First-principles data

Formula	Symmetry	System	Method	Remark	Result
silicon	-	Au_{Si}-F_{i}, charge +1, spin 1/2, about Cs symmetry, nucleus: Si with 4 Si at 2.35 to 2.36 Å, 3.69 Å from the atom with the most spin, mean of 2 alike	DD-PBE0 on HSE06 geometries	the isotropic part lacks core polarization	isotropic ²⁹Si hyperfine coupling a -13.9 MHz; axial ²⁹Si hyperfine coupling b (A∥ = a + 2b) -2.75 MHz
SiH2(NEt2)2 adsorbed on fluorinated monoclinic ZrO2(-111), with 18.0 F per nm²	-	coverage 0.75 per nm², intact	rev-vdW-DF2//r²SCAN+rVV10	not checked against measurements; the surface is metastable, as it has a lower form; a bond of the surface opens	adsorption energy (negative if bound) -0.88 eV
N_O in amorphous In-Ga-Zn-O (In:Ga:Zn = 2:1:2)	-	at an O site originally bonded to Ga at 1.82 Å, Ga at 1.85 Å, Zn at 1.98 Å	hybrid DFT (HSE06)	a learned potential made the glass; not checked against measurements, and a related check on crystals missed; one site in one model	transition level above valence band (+1/-1) 1.61 eV
gas-phase negative-ion formation process RuS + e⁻ → S + Ru⁻	-	-	B2GP-PLYP-D3(BJ)//ωB97X-D3(BJ)	not checked against measurements; an atom's spin-orbit lowering may be too small	thermochemical threshold energy at 0 K 3.22 eV
the gas-phase reaction Si(OCH3)3(CH2CH2CH3) + Si(O)(OSiH3)3 → Si(OCH3)3(CH2CHCH3) + Si(OH)(OSiH3)3	-	second reactant: a molecular model of a non-bridging oxygen, which is an Si-O radical; surface modeled: silica	ωB97X-D3(BJ)	-	reaction entropy at 298 K and 1 bar 5.3 J/(mol K); zero-point contribution to the reaction enthalpy -8.3 kJ/mol
gaseous tetrakis(diethylamido)hafnium (Hf(NEt2)4)	-	C atom (bonded to 3 H and C; one of 8 alike), isolated molecule	PBEsol ΔSCF on r²SCAN+rVV10 geometries	its lab check passed, but lacked some of these elements	core-level C 1s binding energy (from the vacuum level, calibrated to one measured line) 289.96 eV; core-level C 1s binding-energy shift (relative to C bonded to 4 H in gaseous CH4) -0.88 eV
NEt3 adsorbed on amorphous SiO2 with 4.1 OH per nm²	-	coverage 0.69 per nm², reacted: C6H16N (with H from the surface, unbound)	HSE06-D3//r²SCAN+rVV10	the same calculation in r2SCAN+rVV10 missed its lab check; one small patch, and a learned potential made the glass; the surface is metastable, as it has a lower form; other products may be lower	reactive adsorption energy from the gas (negative if exothermic) -1.52 eV
an isolated pair of neutral O and Kr atoms	-	lowest electronic state found, relative to the separate atoms	scalar-relativistic ωB97M-V	not checked against measurements	interaction energy (1 Å apart) 42.88 eV; interaction energy (1.1 Å apart) 24.69 eV; interaction energy (1.2 Å apart) 14.15 eV; interaction energy (1.3 Å apart) 8.114 eV; interaction energy (1.4 Å apart) 4.701 eV; interaction energy (1.5 Å apart) 2.822 eV
dissociation of adsorbed CH3NCH2 into adsorbed CH3NCH and an adsorbed H atom on Si-terminated IrSi(011) (axes b < a < c)	-	-	harmonic transition-state theory on rev-vdW-DF2	this method missed its lab check on barriers	log10 of the forward rate constant in s⁻¹ (200 °C) 10.3; log10 of the forward rate constant in s⁻¹ (300 °C) 10.7; log10 of the forward rate constant in s⁻¹ (400 °C) 11.1; log10 of the backward rate constant in s⁻¹ (300 °C, per site at unit coverages) 7.5; log10 of the reaction probability per collision from the gas (300 °C) 0.0
AlSb	F-43m	Si on Sb's site, charge -1, no free-carrier scattering, 1e20 defects/cm³	HSE06 (partly with r²SCAN force constants) + T-matrix and Boltzmann transport	the same calculation in r2SCAN missed its lab check on dopants that give free carriers; the defect's scattering is probably a little low	lattice thermal conductivity at 300 K (free paths limited by boundaries to 20 nm) 5.03 W/(m K); lattice thermal conductivity at 300 K (free paths limited by boundaries to 100 nm) 11.0 W/(m K); lattice thermal conductivity at 300 K (free paths limited by boundaries to 1000 nm) 21.7 W/(m K)
gaseous WCl3Br2	-	name: dibromotrichlorotungsten	binary-encounter-Bethe (BEB) theory on Hartree-Fock orbitals with an ωB97M-V threshold	not checked against measurements; its ionization threshold is unsure; Hartree-Fock's electronic state may differ from DFT's	peak total electron-impact ionization cross section 20.2 Å²; electron energy at the peak of the ionization cross section 70 eV
electron-impact fragmentation of VOBr2 gas into the cation VBr2⁺ and the atomic anion O⁻	-	-	B2GP-PLYP-D3(BJ)//ωB97X-D3(BJ)	not checked against measurements	thermochemical threshold energy at 0 K 13.66 eV
gas-phase dissociative electron attachment e⁻ + Htriaz → CH3CHNNNHCH(CH3)2 + CH3⁻	-	parent molecule: 1,3-diisopropyltriazene	B2GP-PLYP-D3(BJ)//ωB97X-D3(BJ)	not checked against measurements	thermochemical threshold energy at 0 K 3.02 eV
ionizing electron–MgCl(NH2) collision in the gas phase that yields the MgCl cation, a neutral NH2 fragment and 2 free electrons	-	-	B2GP-PLYP-D3(BJ)//ωB97X-D3(BJ)	not checked against measurements	thermochemical threshold energy at 0 K 11.24 eV
w-ZnO:Ca with Ca at 16.7% of cation sites	-	stress-free, one quasi-random Zn40Ca8O48 cell	DFT (LDA)	not checked against measurements	lattice constant a 3.274 Å; lattice constant c 5.176 Å
Si0.5Ge0.5(001)-(2×1) with H background coverage around the reaction site, fully strained to Si (−2.0%)	-	reaction Si2H6(g) → SiH3* + SiH3* (dissociative adsorption) at the two atoms of one dimer (bare Si and bare Si), 2.36 nm² cell	r²SCAN+rVV10	this method missed its lab check on barriers; a lower path may exist; one random arrangement of the alloy	activation barrier (from the adsorbed state) 0.59 eV; transition-state energy (relative to the separated reactants) 0.14 eV; reverse barrier 2.78 eV; overall barrier (largest rise from any state to a later one) 0.59 eV